According to BEEF-vdW on rescaled rev-vdW-DF2 geometries, a layer of atomic N on the Mo(100) surface (5.0 N atoms/nm²) (remark: the same calculation in rev-vdW-DF2 missed its lab check on pure metals) has an integral adsorption energy per N atom relative to gaseous NH3 − 3/2 H2, negative if exothermic of -1.48 eV.